Calculated properties

argon–ruthenium neutral-atom pair in isolation, lowest state identified, spin-unrestricted SCF by scalar-relativistic PBE0 (remark: unlike r2SCAN's) → net number of unpaired electrons at 0.4 Å 0.00, net number of unpaired electrons at 1 Å 0.00
SiC [P6_3mc, No. 186], 30° Shockley partial dislocation on the basal plane, 4H polytype, Burgers vector 1/3⟨1-100⟩, line along ⟨11-20⟩, glide plane (0001), core structure: glide set, with its core atoms paired along the line, dipole array with cores 17 Å apart by dielectric-dependent r2SCAN hybrid on r2SCAN geometries (remark: the same calculation in HSE06 missed its lab check) → topmost filled level over both cores, measured from the top of the bulk valence band, at a bulk gap of 3.51 eV 0.48 eV, lowest unoccupied level relative to the bulk VBM (over both cores, bulk band gap 3.51 eV) 3.33 eV
Si(100)-(2×1), with one H on each dimer atom, reaction PH2(tBu) → PH(tBu)* + H* (opening one of the surface's Si-Si bonds; PH2(tBu) = (tert-butyl)phosphine), 1.18 nm² cell, gas at 10 Pa by transition-state theory on ωB97M-V//r2SCAN+rVV10 (remark: r2SCAN+rVV10 missed its lab check on sticking probabilities) → activation energy for reaction out of the adsorbed state from the Arrhenius equation at 250 °C 1.40 eV, log10 k_fwd (k_fwd in s⁻¹, adsorbed reactant) at 250 °C -1.4, base-10 logarithm of the reverse rate coefficient in s⁻¹ at 250 °C -2.3, log₁₀ of the forward reaction rate per surface site (s⁻¹) at 250 °C, back reaction ignored -10.1
amorphous In-Zn mixed oxide with a molar In-to-Zn ratio of 1:5, Zn atom (bonded to 4 O at 1.91 to 2.11 Å) (the lower in coupling of 2 such), pristine, quenched model 2 by LAK on r2SCAN geometries (remark: such values missed their lab check; a learned potential made the glass) → zinc-67 quadrupolar coupling C_Q -19.4 MHz
gas-phase dissociation In(OiPr)2⁻ → In(OiPr)⁻ + OiPr by ωB97M-V//ωB97X-D3(BJ) (remark: not checked against measurements) → dissociation energy at 0 K 3.68 eV
amorphous In-Ga-Zn oxide (In:Ga:Zn = 2:1:2), In atom (bonded to 6 O at 2.12 to 2.35 Å), defect-free, quenched sample 2 by r2SCAN with semicore states (remark: such values missed their lab check, which had only other elements; a learned potential made the glass) → C_Q(¹¹⁵In) 186 MHz
La-doped Pbcn HfO2 (6.25 cat.% La) with compensating O vacancies on 1.56% of O sites, 0 GPa, Hf30La2O63 quasirandom supercell, single configuration by DFT-PBEsol (remark: not checked against measurements) → shortest axis of the pseudocubic unit cell 4.963 Å, intermediate edge length of the pseudocubic cell 5.216 Å, longest pseudocubic axis 5.671 Å
SiH(CH3)3* → Si(CH3)3* + H* on W(110) by rev-vdW-DF2 (remark: this method missed its lab check; it probably has a faster way to split; no saddle was found on the path; a reactant or product has no intact minimum) → maximum energy along the proposed reaction path, relative to the gas-phase reactant -0.92 eV
Si3Ge (P-4m2) doped with 7.5×10²⁰ cm⁻³ phosphorus (6.25% of the Ge sites), ordered alloy, neutral dopants in a periodic supercell, undoped r2SCAN lattice parameters, without SOC by TASK on r2SCAN geometries (remark: not checked against measurements) → energy of the conduction valley at 0.33 of the way from Γ to Z relative to the band edge (undoped host) 0.254 eV, change on doping in the energy of the conduction valley at 0.33 of the way from Γ to Z relative to the band edge 0.018 eV
loss of one I from SiI3OC(CH3)(CHC(CH3)(O))* to form SiI2OC(CH3)(CHC(CH3)(O))* and I* on Si-terminated NiSi2(111) by r2SCAN+rVV10//rev-vdW-DF2 (remark: the same calculation in rev-vdW-DF2 missed its lab check) → E_TS relative to the gas-phase reactant -1.49 eV
ReO2⁺ formation from gas-phase ReO2Cl (e⁻ + ReO2Cl → ReO2⁺ + Cl + 2e⁻) by PBE0-D3(BJ)//ωB97X-D3(BJ) (remark: not checked against measurements; a ground state's spin is unsure) → E_th (thermochemical, 0 K) 13.97 eV
sinoite (Si2N2O), Cu_Si, charge +1, spin 2, about C1 symmetry, nucleus: N with 2 Si at 1.74 to 1.75 Å and 1 Cu at 1.97 Å, 1.97 Å from the atom with the most spin by DFT-HSE06 → local p-channel spin population (PAW-sphere projection) 0.578 electrons
formation of Ta(HF)NF3* from Ta(NH)F4* on the N-terminated (10-11) facet of ε-phase TaN by r2SCAN+rVV10//rev-vdW-DF2 (remark: this method puts whole depositions too far uphill) → reaction energy for separately adsorbed reactants and products 1.35 eV
the reaction CH3* + O* → CH2* + OH* on Ru(10-11) by rev-vdW-DF2 → d_TS(C-H), breaking bond 1.39 Å, r(H···O) of the newly forming bond in the transition structure 1.34 Å, abs(ν_imag) at the TS, rigid slab 1517 cm⁻¹, q_Bader(ads) at the TS -1.04 e, ΔE_ZPE‡ for the forward reaction -0.14 eV
zinc-blende AlAs [F-43m, No. 216], Be_Al, q = -1, point group T_d by DFT-r2SCAN → average distance between the defect Be and its 4 neighbouring As atoms in a supercell of 64 lattice sites sampled at a single k-point 2.315 Å, net integrated spin magnetization 0 μB
the gas-phase dissociative electron attachment e⁻ + TiCpH3 → TiCpH2 + H⁻ by PBE0-D3(BJ)//ωB97X-D3(BJ) (remark: not checked against measurements) → E_th (thermochemical, 0 K) 1.66 eV
wurtzite Al0.75Sc0.25N alloyed with Hf at 2.08% of the metal sites and C at 2.08% of the non-metal sites, 0 GPa, Al35Sc12HfCN47 quasirandom supercell, single configuration by DFT (LDA) (remark: not checked against measurements) → unit-cell parameter a 3.220 Å, lattice constant c 4.929 Å
beta-Si3N4, Ti_Si-v_N complex, charge 0, spin 1/2, on the N site with 3 Si at a mean 1.73 Å, about Cs symmetry, nucleus: Ti with 4 N at 1.91 to 2.75 Å, part of the defect and with the most spin by r2SCAN on HSE06 geometries (remark: transition-metal guests' couplings missed their lab check; much of the isotropic part may be the PAW potential's error; the orbital term is left out, and may be large; in a test radical the isotropic part was over 25% off the all-electron value) → A_iso(⁴⁷Ti) 3.09 MHz
clean NiAl(110) surface, C atom (in CO; bonded to O, and to Ni of the surface) of reacted Mo(CO)6 (split into C5MoO5 (on Al and Ni) and CO (on Ni)), 1.08 nm⁻² coverage by r2SCAN+rVV10 (remark: other products may be lower) → bonded C–O distance 1.15 Å, C–Ni bond length to the surface 1.75 Å, height along the surface normal, measured from the adsorbate-free slab's topmost heavy atom 1.8 Å
Cu8Rb3S6 [C2/m, No. 12], crystal structure from r²SCAN, cell edges b, c, a in order of increasing length by DFT-HSE06 → average Fermi velocity 2.86 ×10⁵ m/s
rubidium–tellurium neutral-atom pair in isolation, lowest of the calculated electronic states by scalar-relativistic r2SCAN → energy of the HOMO with the atoms 0.7 Å apart -3.90 eV, energy of the HOMO with the atoms 0.8 Å apart -3.28 eV, energy of the HOMO with the atoms 0.9 Å apart -3.01 eV, energy of the HOMO with the atoms 1 Å apart -2.74 eV, energy of the HOMO with the atoms 1.1 Å apart -2.42 eV, energy of the HOMO with the atoms 1.2 Å apart -2.09 eV
Σ51 (551)[1-10] symmetric tilt grain boundary in diamond-cubic Ge by DFT-r2SCAN → radius of the largest interstitial hole, to the nearest nucleus 2.84 Å
aqueous oxidation of the Si-H bond of Si(AsH2)(SiH3)(OH)-H (a cluster model of silicon with arsenic) by H2O2, with 3 extra explicit solvent waters and 1 molar etchant, an alternative (concerted oxidation) to the lowest-lying pathway found by PBE0-D3(BJ)/SMD//B3LYP-D4 (remark: this method missed its lab check) → Δ‡G at 25 °C (greatest increase from the reactants or any preceding local minimum) 126.0 kJ/mol
AlHF* → AlF* + H* on Ir(111) by harmonic transition-state theory on rev-vdW-DF2 (remark: this method missed its lab check on barriers; no saddle was found on the path) → common logarithm of the rate constant of the back reaction in s⁻¹ per site, at 300 °C and unit coverages 12.7
otherwise uncovered (10-10) surface of GaN, reaction H2(g) + CH3* → H* + CH4(g) (exchange with a surface group; the molecule's H atom bonds to the surface group's C atom, and the rest of the molecule stays on the surface) at a surface Ga atom, with an H-terminated N neighbour, 1.32 nm² supercell by rev-vdW-DF2//r2SCAN+rVV10 (remark: not checked against measurements) → adsorption energy before reaction, E(adsorbed) − E(separated) -0.11 eV, E_rxn (separated products vs. separated reactants) 0.37 eV, pre-desorption reaction energy, from separated reactants to adsorbed products 0.13 eV, desorption energy E_des (gaseous product) 0.24 eV
Al-terminated L12 Al3Sc(100) with a flat, clean surface, slab supercell with a 134 Å² surface area per side by DFT-r2SCAN (remark: not checked against measurements) → fraction of reflected electrons with conserved in-plane wavevector 1, fraction of electrons reflected into a different band 0.04
manganese–xenon neutral-atom pair in isolation, lowest state found, E(AB) − E(A) − E(B) by scalar-relativistic PBE0 (remark: not checked against measurements) → interatomic potential at 2.2 Å 2.506 eV, interatomic potential at 2.4 Å 1.516 eV, interatomic potential at 2.6 Å 0.956 eV, interatomic potential at 2.8 Å 0.604 eV, interatomic potential at 3 Å 0.375 eV, interatomic potential at 3.25 Å 0.198 eV
Ti-doped polar orthorhombic HfO2 (Pca2₁) with Ti on 6.25% of cation sites, coherent with the (111) plane of the polar phase at -3% biaxial strain, in its own most stable orientation, one SQS supercell (Hf30Ti2O64) by HSE06 on r2SCAN+rVV10 geometries (remark: not checked against measurements) → calculated VBM–CBM gap (counting any defect levels) 4.76 eV
Mo monomer on Cu(111) with a quarter of the first-layer atoms replaced by Al by transition-state theory on r2SCAN+rVV10 (remark: not checked against measurements; the added element's arrangement is assumed; only a scale, as the barrier is under 3 kT) → hopping rate per path in the easiest direction at 400 °C 6.4e+10 s⁻¹
gas-phase dissociative electron attachment e⁻ + ScCl3(SMe2) → ScCl2(SMe2) + Cl⁻ by ωB97M-V//ωB97X-D3(BJ) (remark: not checked against measurements) → E_th (thermochemical, 0 K) 1.68 eV
isolated B adatom on an unsupported hBN monolayer by r2SCAN+rVV10+SOC (remark: the conduction band edge is a weakly bound state; such values missed their lab check) → (0/1+) level's depth below the conduction band minimum 3.81 eV, (1-/0) level's depth below the conduction band minimum 1.35 eV
vapor-phase SiCl2 insertion into a bond of WF6 producing W(SiCl2F)F5 by ωB97X-D3(BJ) → d(W-F) for the reacting bond of reactant 1 1.84 Å, Mayer bond order (MBO) of the reactive W–F bond in the first reactant 1.09, Hirshfeld partial charge on the W atom of the first reactant 0.99 e